Relaxed structures from a DFT study of an Al vacancy near the interface of pseudomorphic Al0.25Ga0.75N on GaN(0001)

They can include metastable forms and reference structures, such as a clean host or a free molecule. Learned potentials proposed many of the starting structures, and made any amorphous part.

A periodic cell (Al19Ga140N160, charge +3), relaxed in r2SCAN:
319
Lattice="12.7344 0 0 0 11.0283 0 0 0 25.7721" pbc="T T T"
N 3.174 1.832 0.667
N 6.356 1.836 0.711
N 9.538 1.834 0.664
N 12.722 1.833 0.719
N 1.58 4.587 0.716
N 4.769 4.586 0.712
N 7.945 4.587 0.711
N 11.13 4.587 0.713
N 3.176 7.346 0.715
N 6.358 7.343 0.663
N 9.537 7.346 0.713
N 12.723 7.345 0.674
N 1.583 10.101 0.719
N 4.764 10.103 0.715
N 7.95 10.104 0.714
N 11.129 10.102 0.718
Ga 1.587 0.916 1.346
Ga 4.76 0.917 1.345
Ga 7.953 0.918 1.345
Ga 11.124 0.917 1.345
Ga 3.174 3.663 1.345
Ga 9.539 3.664 1.346
Ga 1.577 6.429 1.346
Ga 4.772 6.429 1.345
Ga 7.942 6.429 1.347
Ga 11.136 6.429 1.345
Ga 6.357 9.177 1.343
Ga 12.724 9.178 1.348
Ga 6.357 3.67 1.359
Ga 12.723 3.67 1.357
Ga 3.175 9.183 1.357
Ga 9.539 9.184 1.357
N 1.588 0.917 3.299
N 4.769 0.917 3.299
N 7.954 0.917 3.3
N 11.133 0.917 3.3
N 3.179 3.671 3.299
N 6.362 3.673 3.309
N 9.543 3.671 3.301
N 12.728 3.673 3.307
N 1.585 6.431 3.299
N 4.773 6.43 3.3
N 7.951 6.429 3.301
N 11.137 6.43 3.3
N 3.179 9.186 3.307
N 6.361 9.183 3.298
N 9.544 9.186 3.307
N 12.729 9.185 3.301
Ga 3.178 1.834 3.936
Ga 6.361 1.834 3.935
Ga 9.545 1.835 3.938
Ga 12.729 1.833 3.933
Ga 1.588 4.593 3.932
Ga 4.769 4.592 3.935
Ga 7.954 4.592 3.937
Ga 11.136 4.592 3.935
Ga 3.179 7.348 3.933
Ga 6.362 7.349 3.939
Ga 9.545 7.348 3.935
Ga 12.73 7.349 3.936
Ga 1.587 10.107 3.934
Ga 4.771 10.106 3.933
Ga 7.952 10.106 3.932
Ga 11.138 10.107 3.933
N 0.001 1.836 5.894
N 3.183 1.837 5.894
N 6.365 1.838 5.898
N 9.55 1.838 5.899
N 1.593 4.595 5.893
N 4.775 4.594 5.898
N 7.959 4.595 5.902
N 11.142 4.594 5.897
N 0.001 7.351 5.895
N 3.183 7.351 5.893
N 6.367 7.352 5.9
N 9.549 7.352 5.898
N 1.592 10.108 5.895
N 4.775 10.108 5.894
N 7.956 10.109 5.893
N 11.142 10.109 5.893
Ga 1.592 0.917 6.522
Ga 4.772 0.917 6.52
Ga 7.957 0.917 6.517
Ga 11.145 0.918 6.518
Ga 0.003 3.674 6.518
Ga 3.182 3.674 6.519
Ga 6.367 3.676 6.523
Ga 9.552 3.676 6.523
Ga 1.594 6.432 6.521
Ga 4.773 6.434 6.519
Ga 7.958 6.434 6.524
Ga 11.144 6.434 6.516
Ga 0.001 9.19 6.519
Ga 3.184 9.189 6.522
Ga 6.365 9.193 6.522
Ga 9.55 9.193 6.518
N 1.598 0.92 8.488
N 4.775 0.92 8.486
N 7.961 0.919 8.484
N 11.148 0.921 8.485
N 0.01 3.677 8.486
N 3.188 3.675 8.485
N 6.373 3.679 8.501
N 9.556 3.678 8.499
N 1.6 6.433 8.488
N 4.777 6.436 8.485
N 7.962 6.438 8.501
N 11.15 6.438 8.483
N 0.005 9.193 8.483
N 3.189 9.19 8.491
N 6.369 9.196 8.491
N 9.553 9.198 8.488
Ga 0.007 1.838 9.105
Ga 3.187 1.84 9.112
Ga 6.368 1.83 9.097
Ga 9.555 1.83 9.096
Ga 1.603 4.597 9.11
Ga 4.77 4.601 9.097
Ga 7.966 4.599 9.102
Ga 11.159 4.601 9.094
Ga 0.011 7.356 9.101
Ga 3.188 7.353 9.113
Ga 6.361 7.36 9.1
Ga 9.564 7.362 9.094
Ga 1.597 10.111 9.108
Ga 4.776 10.114 9.114
Ga 7.96 10.113 9.11
Ga 11.152 10.112 9.104
N 0.009 1.839 11.076
N 3.194 1.844 11.086
N 6.369 1.831 11.073
N 9.554 1.828 11.075
N 1.614 4.599 11.084
N 4.774 4.603 11.073
N 7.975 4.605 11.121
N 11.168 4.606 11.071
N 3.2 7.349 11.088
N 0.016 7.355 11.068
N 6.36 7.364 11.08
N 9.571 7.369 11.072
N 1.601 10.111 11.077
N 4.78 10.121 11.089
N 7.959 10.123 11.087
N 11.156 10.114 11.075
Ga 6.344 3.662 11.625
Ga 9.603 3.659 11.633
Ga 7.968 6.486 11.635
Ga 1.601 0.917 11.699
Ga 4.777 0.925 11.716
Ga 7.954 0.928 11.71
Ga 11.158 0.918 11.694
Ga 0.027 3.676 11.685
Ga 3.195 3.676 11.716
Ga 1.603 6.437 11.702
Ga 4.78 6.427 11.714
Ga 11.164 6.446 11.687
Ga 0.012 9.191 11.696
Ga 3.19 9.191 11.696
Ga 6.367 9.204 11.704
Ga 9.56 9.213 11.685
N 0.028 3.68 13.649
N 6.388 3.686 13.627
N 1.629 0.933 13.671
N 11.113 0.947 13.669
N 4.769 0.962 13.709
N 7.967 0.972 13.71
N 3.228 3.645 13.707
N 9.589 3.646 13.67
N 4.829 6.416 13.713
N 1.579 6.452 13.676
N 7.948 6.481 13.674
N 11.186 6.463 13.667
N 0.007 9.156 13.668
N 3.2 9.184 13.659
N 6.372 9.16 13.681
N 9.547 9.216 13.651
Ga 7.993 4.614 13.838
Al 9.556 1.836 14.25
Ga 11.188 4.616 14.249
Ga 0.012 1.837 14.271
Al 3.179 1.833 14.277
Ga 6.361 1.899 14.319
Ga 1.624 4.601 14.278
Ga 4.83 4.562 14.32
Ga 3.201 7.343 14.286
Al 0.023 7.359 14.263
Al 6.366 7.363 14.255
Ga 9.585 7.383 14.25
Ga 1.601 10.103 14.278
Ga 4.779 10.121 14.279
Ga 7.952 10.132 14.28
Ga 11.159 10.117 14.262
N 3.136 1.811 16.169
N 9.535 1.847 16.152
N 12.726 1.875 16.237
N 1.62 4.572 16.242
N 11.212 4.601 16.221
N 0.018 7.341 16.163
N 6.367 7.359 16.157
N 9.575 7.427 16.222
N 1.629 10.06 16.239
N 4.742 10.126 16.243
N 11.123 10.094 16.226
N 3.245 7.331 16.251
N 7.959 10.171 16.251
N 6.258 2.125 16.372
N 4.98 4.36 16.374
Al 0.07 3.67 16.842
Al 3.193 9.165 16.846
Al 9.556 9.27 16.842
Ga 1.573 0.884 16.856
Ga 4.693 0.948 16.887
Ga 11.17 0.887 16.853
Ga 7.931 1.015 16.884
Ga 9.872 3.505 16.938
Ga 3.184 3.596 16.887
N 6.237 3.601 16.9
Ga 1.61 6.428 16.857
Ga 4.837 6.379 16.886
Ga 11.178 6.461 16.862
Ga 7.963 6.801 16.943
Ga 0.011 9.168 16.851
Ga 6.338 9.253 16.863
N 6.265 3.616 18.455
N 12.706 3.668 18.723
N 3.168 9.167 18.729
N 9.527 9.184 18.721
N 1.591 0.917 18.803
N 4.691 0.908 18.815
N 7.962 0.94 18.804
N 11.081 0.933 18.793
N 3.136 3.605 18.816
N 9.529 3.629 18.774
N 1.545 6.438 18.802
N 4.8 6.426 18.806
N 7.908 6.442 18.777
N 11.162 6.449 18.798
N 6.35 9.137 18.798
N 12.715 9.142 18.797
Ga 7.896 4.56 19.304
Al 3.137 1.81 19.44
Ga 6.311 1.8 19.376
Al 9.526 1.806 19.434
Ga 12.714 1.833 19.427
Ga 1.555 4.585 19.432
Ga 4.716 4.568 19.376
Ga 11.155 4.607 19.442
Ga 3.16 7.346 19.424
Al 6.327 7.348 19.436
Al 12.731 7.35 19.422
Ga 9.568 7.365 19.441
Ga 1.58 10.087 19.424
Ga 4.737 10.079 19.434
Ga 7.945 10.094 19.425
Ga 11.127 10.095 19.426
N 3.156 1.821 21.307
N 9.531 1.829 21.292
N 6.341 1.878 21.315
N 4.797 4.552 21.315
N 7.881 4.551 21.26
N 6.351 7.342 21.294
N 12.716 7.341 21.297
N 12.711 1.865 21.366
N 1.536 4.565 21.369
N 11.15 4.567 21.365
N 3.17 7.374 21.364
N 9.53 7.378 21.363
N 1.608 10.075 21.367
N 4.726 10.076 21.37
N 7.972 10.084 21.361
N 11.089 10.08 21.364
Ga 1.573 0.905 21.994
Ga 4.745 0.913 21.98
Ga 7.939 0.919 21.975
Ga 11.118 0.912 21.992
Ga 3.162 3.652 21.979
Al 6.343 3.663 21.96
Ga 9.517 3.661 21.963
Al 12.715 3.662 21.992
Ga 1.568 6.427 21.991
Ga 4.764 6.417 21.975
Ga 7.929 6.413 21.963
Ga 11.137 6.431 21.995
Al 3.166 9.176 21.99
Ga 6.35 9.174 21.992
Al 9.531 9.185 21.989
Ga 12.718 9.171 21.991
N 6.354 3.668 23.841
N 1.609 0.929 23.934
N 4.729 0.931 23.921
N 7.973 0.933 23.915
N 11.089 0.931 23.93
N 3.171 3.629 23.921
N 9.526 3.632 23.906
N 12.716 3.667 23.869
N 1.542 6.445 23.932
N 4.796 6.438 23.916
N 7.91 6.434 23.905
N 11.161 6.445 23.931
N 6.354 9.139 23.929
N 12.718 9.142 23.932
N 3.17 9.18 23.87
N 9.533 9.181 23.866
Al 3.17 1.83 24.547
Ga 6.351 1.837 24.54
Al 9.531 1.832 24.543
Ga 12.718 1.834 24.549
Ga 1.573 4.584 24.544
Ga 4.767 4.582 24.54
Ga 7.936 4.582 24.542
Ga 11.127 4.583 24.541
Ga 3.171 7.346 24.544
Al 6.354 7.338 24.542
Ga 9.532 7.346 24.541
Ga 1.581 10.096 24.549
Ga 4.757 10.098 24.544
Ga 7.947 10.1 24.544
Ga 11.123 10.098 24.548
Al 12.721 7.345 24.555

A periodic cell (Al19Ga140N160, charge +1), relaxed in r2SCAN:
319
Lattice="12.7344 0 0 0 11.0283 0 0 0 25.7721" pbc="T T T"
N 3.172 1.831 0.662
N 6.355 1.834 0.704
N 9.536 1.833 0.655
N 12.72 1.833 0.71
N 1.578 4.586 0.708
N 4.766 4.586 0.705
N 7.944 4.587 0.702
N 11.129 4.587 0.703
N 3.174 7.345 0.708
N 6.357 7.343 0.655
N 9.536 7.346 0.701
N 12.721 7.344 0.663
N 1.582 10.1 0.713
N 4.763 10.101 0.708
N 7.949 10.103 0.702
N 11.128 10.102 0.707
Ga 1.585 0.915 1.338
Ga 4.759 0.915 1.338
Ga 7.952 0.916 1.335
Ga 11.123 0.916 1.335
Ga 3.172 3.663 1.337
Ga 6.356 3.669 1.349
Ga 9.537 3.663 1.335
Ga 12.721 3.67 1.348
Ga 1.576 6.429 1.337
Ga 4.771 6.428 1.337
Ga 7.942 6.429 1.335
Ga 11.134 6.429 1.335
Ga 6.357 9.176 1.334
Ga 9.538 9.183 1.345
Ga 12.722 9.177 1.338
Ga 3.174 9.182 1.35
N 1.59 0.918 3.295
N 4.769 0.917 3.294
N 7.955 0.918 3.292
N 11.135 0.918 3.292
N 3.18 3.671 3.294
N 6.363 3.673 3.301
N 9.545 3.671 3.292
N 12.73 3.674 3.3
N 1.587 6.431 3.294
N 4.774 6.431 3.293
N 7.952 6.431 3.292
N 11.139 6.432 3.292
N 3.18 9.187 3.303
N 6.363 9.185 3.292
N 9.545 9.188 3.299
N 12.729 9.186 3.295
Ga 3.181 1.836 3.938
Ga 6.363 1.835 3.934
Ga 9.546 1.836 3.936
Ga 12.73 1.835 3.932
Ga 1.59 4.593 3.933
Ga 4.771 4.593 3.935
Ga 7.956 4.594 3.934
Ga 11.138 4.593 3.932
Ga 3.181 7.348 3.934
Ga 9.547 7.349 3.932
Ga 12.731 7.349 3.935
Ga 6.364 7.35 3.937
Ga 1.588 10.107 3.933
Ga 4.774 10.107 3.935
Ga 7.954 10.108 3.933
Ga 11.139 10.108 3.931
N 0.004 1.839 5.892
N 3.189 1.84 5.896
N 6.37 1.84 5.893
N 9.552 1.84 5.893
N 1.599 4.596 5.892
N 4.78 4.597 5.893
N 7.963 4.598 5.892
N 11.147 4.597 5.89
N 0.005 7.353 5.892
N 3.19 7.353 5.894
N 6.37 7.355 5.895
N 9.554 7.355 5.89
N 1.597 10.111 5.893
N 4.78 10.112 5.895
N 7.96 10.113 5.892
N 11.145 10.112 5.89
Ga 1.597 0.921 6.529
Ga 4.78 0.921 6.533
Ga 7.961 0.922 6.53
Ga 11.146 0.922 6.526
Ga 0.006 3.678 6.526
Ga 3.19 3.678 6.532
Ga 6.372 3.678 6.529
Ga 9.556 3.678 6.527
Ga 1.599 6.434 6.528
Ga 4.78 6.434 6.532
Ga 7.963 6.436 6.528
Ga 11.147 6.436 6.524
Ga 0.004 9.193 6.524
Ga 3.189 9.191 6.53
Ga 6.37 9.193 6.532
Ga 9.553 9.194 6.526
N 1.605 0.925 8.49
N 4.788 0.927 8.496
N 7.965 0.928 8.492
N 11.15 0.928 8.486
N 0.016 3.683 8.488
N 3.201 3.681 8.494
N 6.381 3.683 8.492
N 9.563 3.682 8.486
N 1.608 6.438 8.489
N 4.789 6.434 8.494
N 7.969 6.441 8.488
N 11.154 6.441 8.483
N 0.011 9.198 8.483
N 3.198 9.194 8.494
N 6.376 9.196 8.495
N 9.558 9.201 8.488
Ga 0.011 1.843 9.117
Ga 3.197 1.844 9.129
Ga 6.377 1.849 9.133
Ga 9.559 1.845 9.122
Ga 1.611 4.6 9.124
Ga 4.792 4.599 9.133
Ga 7.974 4.604 9.117
Ga 11.157 4.603 9.115
Ga 0.015 7.359 9.113
Ga 3.2 7.354 9.127
Ga 6.378 7.357 9.126
Ga 9.563 7.361 9.116
Ga 1.603 10.114 9.12
Ga 4.787 10.119 9.13
Ga 7.966 10.121 9.125
Ga 11.155 10.118 9.116
N 0.016 1.843 11.078
N 3.204 1.847 11.094
N 6.381 1.863 11.104
N 9.557 1.851 11.086
N 1.628 4.601 11.088
N 4.808 4.596 11.104
N 7.988 4.613 11.079
N 11.166 4.608 11.077
N 0.026 7.362 11.069
N 3.213 7.352 11.093
N 6.383 7.358 11.091
N 9.571 7.367 11.077
N 1.609 10.115 11.081
N 4.795 10.128 11.097
N 7.965 10.132 11.091
N 11.16 10.124 11.076
Ga 1.607 0.924 11.713
Ga 4.796 0.937 11.738
Ga 7.964 0.94 11.733
Ga 11.153 0.933 11.711
Ga 0.027 3.684 11.697
Ga 3.216 3.682 11.736
Ga 6.415 3.702 11.732
Ga 9.574 3.694 11.71
Ga 1.612 6.441 11.715
Ga 4.8 6.428 11.736
Ga 7.985 6.445 11.712
Ga 11.168 6.449 11.702
Ga 0.015 9.199 11.709
Ga 3.202 9.196 11.71
Ga 6.382 9.197 11.722
Ga 9.564 9.21 11.698
N 0.043 3.684 13.647
N 9.557 9.229 13.649
N 1.635 0.938 13.676
N 4.779 0.966 13.721
N 7.972 0.977 13.717
N 11.114 0.959 13.676
N 3.242 3.646 13.719
N 6.47 3.731 13.716
N 9.594 3.668 13.676
N 4.84 6.418 13.721
N 1.59 6.456 13.68
N 7.97 6.477 13.678
N 11.204 6.474 13.662
N 0.011 9.168 13.672
N 3.208 9.188 13.666
N 6.381 9.157 13.69
Ga 0.011 1.847 14.283
Al 3.187 1.833 14.291
Ga 6.373 1.921 14.344
Al 9.556 1.868 14.27
Ga 1.63 4.601 14.293
Ga 4.858 4.557 14.345
Ga 11.195 4.62 14.27
Ga 3.216 7.341 14.297
Al 0.029 7.366 14.27
Al 6.397 7.351 14.276
Ga 9.592 7.393 14.271
Ga 1.607 10.107 14.288
Ga 4.795 10.118 14.297
Ga 7.962 10.138 14.293
Ga 11.156 10.132 14.285
Ga 8.063 4.657 14.388
N 3.131 1.795 16.18
N 9.504 1.919 16.163
N 12.719 1.877 16.24
N 11.218 4.61 16.223
N 6.42 7.299 16.169
N 0.035 7.361 16.163
N 9.589 7.441 16.224
N 1.633 10.061 16.245
N 11.105 10.126 16.242
N 1.598 4.565 16.252
N 3.252 7.321 16.258
N 4.76 10.088 16.255
N 7.96 10.169 16.253
N 6.224 2.093 16.391
N 4.94 4.34 16.394
Ga 11.108 0.96 16.843
Al 0.008 3.676 16.841
Ga 9.524 3.792 16.759
Ga 8.046 6.367 16.762
Ga 11.178 6.465 16.83
Al 3.197 9.154 16.846
Al 9.54 9.235 16.839
Ga 12.726 9.188 16.846
Ga 1.554 0.886 16.856
Ga 4.689 0.912 16.89
Ga 7.937 1.021 16.873
Ga 3.157 3.588 16.891
N 6.188 3.566 16.919
Ga 1.607 6.425 16.854
Ga 4.864 6.37 16.877
Ga 6.382 9.17 16.852
N 6.231 3.594 18.476
N 9.5 3.643 18.724
N 12.697 3.664 18.728
N 7.908 6.413 18.727
N 3.162 9.158 18.732
N 9.523 9.186 18.724
N 1.58 0.911 18.807
N 4.677 0.892 18.824
N 7.952 0.939 18.802
N 11.07 0.938 18.792
N 3.118 3.596 18.826
N 1.54 6.435 18.804
N 4.797 6.416 18.806
N 11.16 6.449 18.784
N 6.351 9.127 18.798
N 12.708 9.142 18.799
Ga 7.897 4.562 19.298
Al 3.127 1.801 19.435
Ga 6.301 1.793 19.366
Al 9.517 1.844 19.382
Ga 12.698 1.833 19.412
Ga 1.536 4.579 19.422
Ga 4.707 4.558 19.367
Ga 11.11 4.59 19.383
Ga 3.163 7.334 19.412
Al 6.36 7.324 19.385
Ga 9.533 7.344 19.381
Al 12.715 7.344 19.406
Ga 1.573 10.081 19.414
Ga 4.742 10.061 19.42
Ga 7.942 10.094 19.405
Ga 11.113 10.101 19.404
N 3.149 1.815 21.309
N 9.523 1.834 21.267
N 6.332 1.871 21.316
N 4.787 4.547 21.317
N 7.869 4.545 21.271
N 11.139 4.563 21.338
N 6.352 7.333 21.269
N 12.712 7.339 21.29
N 9.521 7.373 21.336
N 12.705 1.863 21.363
N 1.528 4.563 21.369
N 3.166 7.37 21.361
N 1.603 10.071 21.366
N 4.722 10.068 21.367
N 7.967 10.082 21.353
N 11.085 10.08 21.356
Ga 7.938 0.918 21.95
Ga 9.51 3.66 21.94
Ga 7.928 6.409 21.939
Ga 1.563 0.902 21.982
Ga 4.741 0.904 21.966
Ga 11.104 0.913 21.965
Ga 3.154 3.65 21.967
Al 6.335 3.658 21.952
Al 12.699 3.663 21.969
Ga 1.561 6.425 21.975
Ga 4.767 6.415 21.953
Ga 11.123 6.424 21.959
Al 3.162 9.171 21.977
Ga 6.35 9.162 21.967
Al 9.526 9.176 21.96
Ga 12.709 9.169 21.972
N 6.347 3.664 23.84
N 1.604 0.927 23.93
N 4.724 0.927 23.917
N 7.97 0.932 23.904
N 11.083 0.93 23.918
N 3.166 3.626 23.918
N 9.522 3.629 23.897
N 12.709 3.666 23.858
N 1.538 6.443 23.925
N 4.795 6.436 23.907
N 7.906 6.433 23.896
N 11.157 6.443 23.913
N 6.351 9.134 23.917
N 12.714 9.14 23.924
N 3.165 9.177 23.864
N 9.53 9.177 23.851
Al 3.165 1.827 24.537
Ga 6.348 1.833 24.527
Al 9.527 1.831 24.527
Ga 12.711 1.833 24.532
Ga 1.567 4.582 24.529
Ga 4.762 4.58 24.527
Ga 7.933 4.58 24.524
Ga 11.121 4.583 24.523
Ga 3.169 7.342 24.529
Al 6.352 7.336 24.528
Ga 9.53 7.343 24.521
Al 12.714 7.342 24.538
Ga 1.577 10.094 24.536
Ga 4.756 10.094 24.53
Ga 7.945 10.098 24.522
Ga 11.117 10.097 24.528

A periodic cell (Al19Ga140N160, charge -3), relaxed in r2SCAN:
319
Lattice="12.7344 0 0 0 11.0283 0 0 0 25.7721" pbc="T T T"
N 3.18 1.837 0.669
N 6.366 1.843 0.694
N 9.552 1.837 0.669
N 12.733 1.841 0.714
N 1.587 4.596 0.714
N 4.777 4.594 0.694
N 7.954 4.594 0.694
N 11.144 4.596 0.714
N 3.18 7.355 0.713
N 6.366 7.354 0.667
N 9.552 7.355 0.713
N 12.733 7.353 0.668
N 1.591 10.109 0.714
N 4.772 10.107 0.713
N 7.96 10.107 0.713
N 11.14 10.109 0.714
Ga 1.596 0.923 1.331
Ga 4.773 0.925 1.319
Ga 7.958 0.925 1.319
Ga 11.136 0.923 1.331
Ga 3.187 3.673 1.32
Ga 6.366 3.677 1.326
Ga 9.545 3.673 1.32
Ga 12.733 3.677 1.342
Ga 1.585 6.437 1.33
Ga 4.779 6.432 1.319
Ga 7.952 6.432 1.319
Ga 11.146 6.437 1.33
Ga 3.183 9.191 1.341
Ga 6.366 9.184 1.329
Ga 9.549 9.191 1.341
Ga 12.733 9.185 1.331
N 1.592 0.92 3.29
N 4.773 0.921 3.283
N 7.959 0.921 3.283
N 11.14 0.92 3.29
N 3.183 3.675 3.284
N 6.366 3.677 3.287
N 9.549 3.675 3.284
N 12.733 3.676 3.297
N 1.588 6.435 3.29
N 4.775 6.434 3.283
N 7.956 6.434 3.283
N 11.144 6.435 3.29
N 3.182 9.191 3.297
N 6.366 9.189 3.288
N 9.55 9.191 3.297
N 12.733 9.188 3.29
Ga 3.184 1.839 3.925
Ga 6.366 1.839 3.92
Ga 9.548 1.839 3.925
Ga 12.733 1.838 3.927
Ga 1.593 4.596 3.925
Ga 4.774 4.596 3.921
Ga 7.957 4.596 3.921
Ga 11.139 4.596 3.925
Ga 3.184 7.351 3.924
Ga 6.366 7.351 3.925
Ga 9.548 7.351 3.924
Ga 12.733 7.353 3.932
Ga 1.59 10.11 3.928
Ga 4.775 10.112 3.923
Ga 7.957 10.112 3.923
Ga 11.142 10.11 3.928
N 3.182 1.839 5.878
N 6.366 1.839 5.874
N 9.55 1.839 5.878
N 12.733 1.838 5.88
N 1.591 4.596 5.878
N 4.774 4.596 5.874
N 7.958 4.596 5.874
N 11.141 4.596 5.878
N -0.001 7.353 5.883
N 3.182 7.352 5.878
N 6.366 7.352 5.877
N 9.55 7.352 5.878
N 1.59 10.109 5.88
N 4.774 10.11 5.876
N 7.958 10.11 5.876
N 11.142 10.109 5.88
Ga 1.59 0.919 6.524
Ga 4.775 0.92 6.522
Ga 7.956 0.92 6.522
Ga 11.141 0.919 6.524
Ga 3.183 3.678 6.522
Ga 6.366 3.677 6.521
Ga 9.548 3.678 6.522
Ga 12.733 3.677 6.524
Ga 1.591 6.433 6.525
Ga 4.774 6.433 6.522
Ga 7.957 6.433 6.522
Ga 11.14 6.433 6.525
Ga 3.183 9.191 6.524
Ga 6.366 9.191 6.521
Ga 9.549 9.191 6.524
Ga 12.733 9.191 6.528
N 1.589 0.918 8.469
N 4.774 0.919 8.466
N 7.957 0.919 8.466
N 11.143 0.918 8.469
N 3.182 3.678 8.467
N 6.366 3.677 8.466
N 9.549 3.678 8.467
N 12.733 3.676 8.472
N 1.59 6.434 8.47
N 4.773 6.434 8.467
N 7.958 6.434 8.467
N 11.142 6.434 8.47
N 3.182 9.191 8.472
N 6.366 9.192 8.464
N 9.55 9.191 8.472
N 12.733 9.19 8.475
Ga 3.183 1.839 9.118
Ga 6.366 1.839 9.124
Ga 9.549 1.839 9.118
Ga 12.733 1.837 9.125
Ga 1.592 4.596 9.125
Ga 4.775 4.596 9.125
Ga 7.957 4.596 9.125
Ga 11.139 4.596 9.125
Ga 3.183 7.351 9.125
Ga 6.366 7.355 9.119
Ga 9.549 7.351 9.125
Ga 12.733 7.351 9.127
Ga 1.59 10.11 9.127
Ga 4.776 10.111 9.123
Ga 7.955 10.111 9.123
Ga 11.141 10.11 9.127
N 3.18 1.837 11.051
N 6.366 1.837 11.06
N 9.552 1.837 11.05
N 12.733 1.836 11.068
N 1.592 4.598 11.064
N 4.772 4.598 11.06
N 7.959 4.598 11.06
N 11.14 4.598 11.064
N -0.001 7.351 11.067
N 3.18 7.351 11.065
N 6.366 7.358 11.051
N 9.552 7.35 11.065
N 1.588 10.111 11.07
N 4.777 10.11 11.062
N 7.955 10.11 11.062
N 11.144 10.11 11.07
Ga 1.595 0.923 11.726
Ga 4.773 0.923 11.727
Ga 7.959 0.923 11.727
Ga 11.136 0.923 11.726
Ga 3.186 3.674 11.727
Ga 6.366 3.677 11.733
Ga 9.546 3.674 11.727
Ga 12.733 3.679 11.719
Ga 1.593 6.432 11.732
Ga 4.779 6.435 11.728
Ga 7.952 6.435 11.728
Ga 11.139 6.432 11.732
Ga 3.186 9.19 11.719
Ga 6.366 9.19 11.731
Ga 9.545 9.19 11.719
Ga 12.733 9.187 11.728
N 6.365 3.678 13.646
N 12.733 3.676 13.648
N 3.181 9.19 13.649
N 9.55 9.19 13.649
N 1.617 0.934 13.672
N 4.729 0.938 13.652
N 8.003 0.938 13.652
N 11.115 0.933 13.672
N 3.175 3.63 13.652
N 9.556 3.63 13.652
N 1.562 6.447 13.676
N 11.17 6.447 13.676
N 4.811 6.467 13.653
N 7.92 6.467 13.653
N 12.733 9.149 13.676
N 6.366 9.168 13.674
Al 3.188 1.842 14.287
Al 9.544 1.842 14.287
Ga 12.733 1.842 14.303
Ga 1.604 4.584 14.318
Ga 11.127 4.584 14.318
Ga 3.197 7.346 14.319
Ga 9.535 7.346 14.319
Al 12.733 7.343 14.293
Al 6.366 7.356 14.29
Ga 1.595 10.107 14.304
Ga 4.774 10.127 14.318
Ga 7.957 10.127 14.318
Ga 11.136 10.107 14.304
Ga 6.366 1.854 14.36
Ga 4.788 4.592 14.361
Ga 7.943 4.591 14.361
N 6.366 1.644 16.193
N 3.172 1.833 16.173
N 9.56 1.832 16.173
N 4.609 4.697 16.193
N 8.123 4.697 16.193
N 6.366 7.368 16.174
N 12.733 7.351 16.18
N 12.733 1.87 16.255
N 1.526 4.566 16.257
N 11.206 4.566 16.257
N 3.15 7.422 16.257
N 9.582 7.421 16.257
N 1.609 10.102 16.255
N 4.713 10.06 16.258
N 8.019 10.06 16.258
N 11.123 10.101 16.255
Ga 4.793 0.937 16.845
Ga 7.939 0.937 16.845
Ga 3.216 3.683 16.846
Ga 9.516 3.682 16.846
Ga 1.594 6.42 16.843
Ga 4.783 6.415 16.843
Ga 7.949 6.415 16.843
Ga 11.137 6.42 16.843
Ga 6.366 9.192 16.841
Ga 1.604 0.933 16.854
Ga 11.127 0.933 16.854
Al 12.733 3.673 16.856
Al 3.168 9.192 16.855
Al 9.563 9.191 16.855
Ga 12.733 9.178 16.852
N 1.621 0.939 18.822
N 4.728 0.927 18.82
N 8.003 0.927 18.82
N 11.111 0.939 18.822
N 3.167 3.634 18.82
N 9.564 3.634 18.82
N 12.733 3.672 18.755
N 1.555 6.449 18.816
N 11.177 6.449 18.816
N 4.801 6.471 18.818
N 7.931 6.471 18.819
N 3.171 9.193 18.754
N 6.366 9.156 18.816
N 9.561 9.193 18.754
N 12.733 9.151 18.819
N 6.365 3.677 19.113
Al 3.192 1.843 19.407
Al 9.54 1.843 19.407
Ga 12.733 1.846 19.411
Ga 6.366 1.855 19.373
Ga 1.591 4.586 19.404
Ga 4.789 4.59 19.373
Ga 7.942 4.59 19.373
Ga 11.141 4.586 19.404
Al 6.366 7.349 19.401
Al 12.733 7.347 19.404
Ga 3.185 7.356 19.402
Ga 9.547 7.356 19.402
Ga 1.595 10.11 19.41
Ga 4.768 10.11 19.401
Ga 7.963 10.11 19.401
Ga 11.136 10.11 19.41
N 3.18 1.837 21.312
N 9.552 1.837 21.312
N -0.001 7.354 21.305
N 6.366 7.353 21.309
N 6.366 1.819 21.403
N 12.733 1.877 21.383
N 1.548 4.577 21.38
N 4.758 4.606 21.403
N 7.974 4.605 21.403
N 11.184 4.577 21.38
N 3.171 7.398 21.378
N 9.561 7.398 21.378
N 1.619 10.094 21.381
N 4.735 10.079 21.379
N 7.997 10.079 21.379
N 11.112 10.094 21.381
Al 6.366 3.677 21.819
Ga 1.599 0.927 21.966
Ga 4.771 0.915 21.965
Ga 7.96 0.915 21.966
Ga 11.133 0.927 21.966
Ga 3.179 3.676 21.967
Ga 9.552 3.676 21.967
Al 12.733 3.678 21.969
Ga 1.585 6.435 21.962
Ga 4.773 6.439 21.964
Ga 7.959 6.439 21.964
Ga 11.147 6.435 21.962
Al 3.179 9.19 21.967
Ga 6.366 9.181 21.959
Al 9.552 9.19 21.967
Ga 12.733 9.183 21.966
N 6.366 3.677 23.811
N 1.622 0.938 23.937
N 4.73 0.935 23.941
N 8.001 0.935 23.941
N 11.109 0.938 23.937
N 3.174 3.632 23.942
N 9.558 3.632 23.942
N 12.733 3.676 23.874
N 1.554 6.453 23.934
N 4.808 6.464 23.941
N 7.924 6.464 23.94
N 11.178 6.454 23.934
N 12.733 9.149 23.936
N 3.179 9.191 23.872
N 6.366 9.154 23.934
N 9.553 9.191 23.872
Al 3.181 1.838 24.535
Al 9.551 1.838 24.535
Ga 12.733 1.843 24.524
Ga 6.366 1.856 24.486
Ga 1.588 4.593 24.523
Ga 4.79 4.588 24.486
Ga 7.942 4.587 24.486
Ga 11.143 4.593 24.523
Ga 3.183 7.356 24.522
Al 6.366 7.356 24.532
Ga 9.549 7.356 24.522
Al 12.733 7.351 24.534
Ga 1.593 10.108 24.523
Ga 4.771 10.109 24.521
Ga 7.961 10.109 24.521
Ga 11.138 10.107 24.523
